{"compound": "underdense amorphous InGaZnO4 of density 5.53 g/cm³", "system": "O atom (bonded to 2 Ga and 1 Zn; 3.66 Å from the defect) at an O vacancy holding one H (charge -1; as H on metal; the missing O was bonded to 1 Ga and 3 Zn; nearest metals Zn at 2.0 Å, Ga at 2.2 Å, Zn at 2.5 Å, Zn at 2.5 Å and Zn at 2.7 Å)", "method": "LAK on r2SCAN geometries", "remark": "such values missed their lab check; a learned potential made the glass; it may ionize in a larger cell; metals trap two of the electrons, and in HSE06 such forms are almost never as stable as charge +1", "quadrupole coupling C_Q of ¹⁷O [MHz]": 4.67}
{"compound": "reaction Ni(iPr-dad)* → Ni* + iPr-dad* on Ni-terminated δ-Ni2Si(100) (axes b < a < c)", "system": "iPr-dad: 1,4-diisopropyl-1,4-diazabutadiene", "method": "rev-vdW-DF2", "remark": "this method puts whole depositions too far uphill", "reaction energy (each species adsorbed separately) [eV]": 0.12}
{"compound": "amorphous Ga-Zn-O with Ga:Zn = 1:1", "system": "O atom (bonded to 4 Zn; 3.89 Å from the defect) at interstitial H (charge -1; as a hydroxyl; nearest metals Ga at 2.4 Å, Ga at 2.5 Å, Zn at 2.5 Å, Ga at 2.7 Å and Ga at 2.9 Å)", "method": "HSE06 on r2SCAN geometries", "remark": "such values missed their lab check; a learned potential made the glass; metals trap two of the electrons, and in HSE06 such forms are almost never as stable as charge +1; includes a lasting rearrangement of the glass; the sign means little, as η is near 1", "quadrupole coupling C_Q of ¹⁷O [MHz]": 1.64}
{"compound": "bare Mo(110)", "system": "1,3-diisopropylimidazol-2-ylidene adsorbed, 1.12 nm² cell", "method": "r2SCAN+rVV10", "molecular adsorption energy (negative if bound) [eV]": -3.86}
{"compound": "Si(100)-(2×1), with one H on each dimer atom", "system": "C atom (in CH3O2; bonded to 2 H and 2 O) of reacted HCOOH (turned into CH3O2 (with H from the slab, on Si)), coverage 0.85 per nm²", "method": "r2SCAN ΔSCF on r2SCAN+rVV10 geometries", "remark": "not checked against measurements; other products may be lower", "core-level C 1s binding-energy shift (relative to C bonded to H and 2 O in gaseous HCOOH) [eV]": -3.13, "initial-state part of the C 1s shift (relative to C bonded to H and 2 O in gaseous HCOOH) [eV]": -0.71, "final-state (screening) part of the C 1s shift (relative to C bonded to H and 2 O in gaseous HCOOH) [eV]": -2.42}
{"compound": "organosilicate glass (SiCOH) with CH3/Si = 2/3 (Si27C18O45H54 model)", "system": "reaction Si-CH3 + H2 → Si-H + CH4 of one molecule with one Si-CH3 bond, attack at the Si of one SiO3C1 unit, 1.84 Å bond picked for low final-state energy, leaving C attached to 3 H and 1 Si at 107°, 112° and 113° to this bond", "method": "transition-state theory on r2SCAN+rVV10", "remark": "not checked against measurements; the glass is a bond-switching model; other bonds change too; no tunnelling or back reaction", "log10 of the prefactor in s⁻¹ (including the zero-point term, 900 °C)": 10.2}
{"compound": "clean (111) surface of platinum", "system": "one impact of a neutral 14.3 eV Xe atom, 45° off-normal incidence, aimed along a line 0.44 Å from one top-layer Pt atom and 1.89 Å from another, substrate temperature 0 K", "method": "RPBE molecular dynamics", "remark": "not checked against measurements; one trajectory, not a mean", "number of the slab's bonds left broken": 0.00}
{"compound": "tetragonal Sc3MgRu2", "space_group": "P4/mmm, no. 123", "system": "(111) single crystal, in-plane transport perpendicular to [1-10], fully diffuse surface scattering (p = 0)", "method": "r2SCAN + a Boltzmann size-effect model", "remark": "not checked against measurements; its bulk resistivity comes from a calculation that missed its lab check", "thin-film resistivity at 295 K (5 nm thick) [μΩ cm]": 18.7, "thin-film resistivity at 295 K (10 nm thick) [μΩ cm]": 14.6, "thin-film resistivity at 295 K (20 nm thick) [μΩ cm]": 12.4}
{"compound": "a free-standing (001) film of 6 cation layers cut from polar orthorhombic (Pca21) Hf0.5Zr0.5O2", "system": "polar axis c, Hf and Zr in alternate planes, 1×2 cell, with 3 × (F⁻ added on the positive face and O replaced by F on the negative face) per 53 Å² cell", "method": "r2SCAN on r2SCAN+rVV10 geometries", "remark": "not checked against measurements", "energy of the crystal that it was cut from relative to the bulk monoclinic (P21/c) phase [meV per cation]": 55.3}
{"compound": "Ru(C2H4)(a) → Ru(a) + C2H4(a) on the (10-15) face of ruthenium", "method": "RPBE//rev-vdW-DF2", "remark": "no saddle was found on the path", "energy of the proposed path's top above the adsorbed reactant [eV]": 0.24}
{"compound": "splitting of surface-bound Si3H8 into surface-bound SiH3SiH2SiH2 and one hydrogen adatom on the molybdenum/silicon-terminated (110) face of tetragonal MoSi2", "method": "harmonic transition-state theory on rev-vdW-DF2", "remark": "this method missed its lab check on barriers; it probably has a faster way to split", "log10 of the reaction probability per collision from the gas (300 °C)": 0.0}
{"compound": "cubic NiAl", "space_group": "Pm-3m, no. 221", "system": "randomly placed interstitial C atoms, 6.1 per 100 lattice sites, initial site selected by a machine-learning potential", "method": "GGA-PBEsol", "remark": "the interstitials may not be on their most stable site; many interstitials left their starting site", "density of states at the Fermi level [states/(eV atom)]": 0.36}
{"compound": "Mo(NH)Br bound to the (001) face of β-Mo2N terminated by both molybdenum and nitrogen", "method": "r2SCAN+rVV10//rev-vdW-DF2", "remark": "the same calculation in rev-vdW-DF2 missed its lab check", "formation energy (against Mo(s), HBr(g), NH3(g) and H2(g)) [eV]": -1.93}
{"compound": "8-layer MoSe2 slab with the stacking sequence AbA BcB CaC AbA BcB CaC AbA BcB", "system": "bottom-up stacking notation, uppercase anions", "method": "rev-vdW-DF2 with spin-orbit coupling", "remark": "not checked against measurements", "share of the valence band maximum on layer 6 from the bottom [%]": 24, "share of the valence band maximum on layer 7 from the bottom [%]": 50, "share of the valence band maximum on layer 8 from the bottom [%]": 20, "conduction band minimum relative to the vacuum above (at 0.56 of the way from Γ to K) [eV]": -4.614, "share of the conduction band minimum on layer 1 from the bottom [%]": 26, "share of the conduction band minimum on layer 2 from the bottom [%]": 39}
{"compound": "In-Ga-Zn oxide (amorphous, 1:3:6 metal atomic ratio)", "system": "O atom (bonded to 1 In, 1 Ga and 1 Zn; 2.90 Å from the defect) at interstitial H (charge -1; as H on metal; nearest metals Ga at 1.6 Å, Zn at 1.9 Å, Ga at 2.5 Å, Zn at 3.2 Å and Zn at 3.5 Å)", "method": "r2SCAN meta-GGA", "remark": "not checked against measurements; a learned potential made the glass; usually not the lowest form at this charge; without the cell's charged background, about 0.2 eV higher per unit of positive charge; with the core hole its sign may differ", "initial-state O 1s binding-energy shift (relative to its element's mean in the defect-free film) [eV]": -0.12, "initial-state O 1s binding-energy shift (relative to the same atom without the defect) [eV]": -0.11}
{"compound": "monoclinic HfO2", "space_group": "P21/c", "system": "S on O's site, on the O site with 3 Hf neighbours at a mean 2.08 Å, net spin 0 μB at charge +2 and 1 μB at charge +1", "method": "DD-r2SCAN + one-dimensional multiphonon theory with HSE06 coupling", "remark": "it has rearranged away from the named sites; a lower electronic state was found; one charge is never the lowest (negative U); the host also self-traps holes; such values missed their lab check badly, and real capture can be far faster", "direct multiphonon capture cross-section at 300 K (hole capture at charge +1) [cm²]": 4.9e-18}